{"formula": "Al₂S₂Se₃", "sg": "#8", "case": "+1% uniaxial strain along [010]", "xc": "r2SCAN", "electron effective mass [m_e]": 0.67}
{"formula": "Al₂LaO₆Sc", "sg": "#123", "case": "+0.75% shear strain between [100] and [001]", "xc": "LDA", "electron effective mass [m_e]": 0.64}
{"formula": "AsCF₅N₂OSe₂", "sg": "#14", "case": "on the lattice of CAsF5N2OS2", "xc": "N12", "electron effective mass [m_e]": 4.74}
{"formula": "AgF₆S₁₆Sb", "sg": "#15", "case": "at 0.5 GPa", "xc": "LDA", "electron effective mass [m_e]": 2.81}
{"formula": "FeLa₂LiO₆", "sg": "#148", "case": "+1.5% uniaxial strain along [0001], other dimensions held", "xc": "LDA+U", "remark": "not the ground state", "electron effective mass [m_e]": 1.43}
{"formula": "HP1-S₂Si", "sg": "#14", "case": "-3.6% uniaxial strain along [001], other dimensions held", "xc": "GLLB-SC", "electron effective mass [m_e]": 0.66}
{"formula": "HgS₂TeZn₂", "sg": "#119", "case": "at 6 GPa", "xc": "r2SCAN", "electron effective mass [m_e]": 0.13}
{"formula": "Au₃NaTe₄Zr", "sg": "#111", "case": "-3.6% biaxial strain in the (100) plane, other dimensions held", "xc": "r2SCAN+SOC", "electron effective mass [m_e]": 0.63}
{"formula": "bcc Ar", "sg": "#229", "xc": "TASK", "electron effective mass [m_e]": 0.62, "experiment": "Ar (solid, Fm-3m): electron mass = 0.45 m_e (from Wannier series of CH3I impurity, impurity exciton spectra)"}
{"formula": "Br₄C₄S₃", "sg": "#2", "xc": "rVV10", "remark": "doubtful", "electron effective mass [m_e]": 1.43}
{"formula": "AlF₆Rb₃", "sg": "#87", "xc": "r2SCAN", "electron effective mass [m_e]": 0.50}
{"formula": "C₁₆H₃₀Si₂", "sg": "#2", "case": "at 2 GPa", "xc": "r2SCAN+D4", "remark": "doubtful", "electron effective mass [m_e]": 3.65}